We ran DFT (PBEsol) on diamond cubic Si [Fd-3m] and found that its a-axis lattice constant is 5.433 Å, its density is 2.326 g/cm^3 and its mean nearest-neighbour (NN) spacing is 2.353 Å. In the lab, it shows a = 5.43 Å (diamond, 300 K) and a density of 2.33 g/cm³ (diamond type). When PtZrSe₄ [P2/c, #13] (under biaxial strain of -1% in the (100) plane) is calculated with PBE+D3(BJ), the a-axis lattice constant is 5.981 Å, the b lattice parameter is 7.066 Å, the cell length c is 6.333 Å, the density is 7.479 g/cm^3, the mean nearest-neighbour (NN) spacing is 2.565 Å and the d_min(Pt–first shell) is 2.524 Å. When MoWTa₂Se₈ [P3m1, #156] (under biaxial strain of +3% in the (0001) plane) is calculated with PBE+D3(BJ), the a-axis lattice constant is 3.454 Å, the cell length c is 25.12 Å, the density is 8.147 g/cm^3, the mean nearest-neighbour (NN) spacing is 2.586 Å, the d_min(Ta–first shell) is 2.601 Å and the longest Ta–X distance (X = first-shell neighbor) is 2.604 Å. We ran DFT (PBE) on GaTi₆BSb [P-6, #174] (at 4 GPa) and found that its a-axis lattice constant is 6.939 Å, its cell length c is 3.373 Å, its density is 5.779 g/cm^3, its mean nearest-neighbour (NN) spacing is 2.526 Å, its d_min(Sb–first shell) is 2.771 Å and its longest Sb–X distance (X = first-shell neighbor) is 2.780 Å. We ran DFT (PBEsol) on NbYO₄ [P2₁, #4] (at 1.5 GPa) and found that its a-axis lattice constant is 5.142 Å, its b lattice parameter is 5.171 Å, its cell length c is 5.305 Å, its density is 5.842 g/cm^3, its mean nearest-neighbour (NN) spacing is 2.017 Å and its d_min(O–first shell) is 1.931 Å. When NbYO4 (β-fergusonite, C2/c) at ambient pressure is measured, the density is 5.57 g/cm³ (calculated from cell). We ran DFT (PBE) on Zn₅MgO₆ [Cm, #8] and found that its a-axis lattice constant is 17.06 Å, its b lattice parameter is 3.294 Å, its cell length c is 5.281 Å, its density is 5.004 g/cm^3, its mean nearest-neighbour (NN) spacing is 1.997 Å and its β (conventional cell) is 90.00 deg. We ran DFT (PBEsol) on SnC [P6₃mc, #186] and found that its a-axis lattice constant is 3.551 Å, its cell length c is 11.61 Å, its density is 6.846 g/cm^3, its mean nearest-neighbour (NN) spacing is 2.175 Å, its d_min(C–first shell) is 2.174 Å and its longest C–X distance (X = first-shell neighbor) is 2.181 Å. We ran DFT (PBEsol) on AlMn₃Ni₄ [Im-3m, #229] and found that its a-axis lattice constant is 5.732 Å, its density is 7.522 g/cm^3 and its mean nearest-neighbour (NN) spacing is 2.482 Å. We ran DFT (PBEsol) on tetragonal TiSrO₃ [I4/mcm, #140] and found that its a-axis lattice constant is 5.487 Å, its cell length c is 7.809 Å, its density is 5.184 g/cm^3, its mean nearest-neighbour (NN) spacing is 2.084 Å, its d_min(O–first shell) is 1.949 Å and its longest O–X distance (X = first-shell neighbor) is 1.952 Å. When it is measured, a = 5.51, c = 7.798 Å (tetragonal, below 105 K). When TiSrO3 (Pm-3m) is measured, the density is 5.13 g/cm³ (specific gravity). When In2AsSb [R3m] is calculated with DFT (PBEsol), the a-axis lattice constant is 4.464 Å, the cell length c is 43.67 Å, the density is 5.636 g/cm^3 and the mean nearest-neighbour (NN) spacing is 2.698 Å. When AlIn₂ScN₄ [P4mm, #99] is calculated with DFT (PBE), the a-axis lattice constant is 3.217 Å, the cell length c is 9.053 Å, the density is 6.339 g/cm^3, the mean nearest-neighbour (NN) spacing is 2.130 Å, the d_min(Sc–first shell) is 2.063 Å and the longest Sc–X distance (X = first-shell neighbor) is 2.406 Å. We ran DFT (PBE) on SnTiBa₂O₆ [P4/mmm, #123] (under biaxial strain of -0.5% in the (001) plane) and found that its a-axis lattice constant is 4.099 Å, its cell length c is 8.225 Å, its density is 6.456 g/cm^3, its mean nearest-neighbour (NN) spacing is 2.189 Å, its d_min(Ti–first shell) is 1.975 Å and its longest Ti–X distance (X = first-shell neighbor) is 2.049 Å.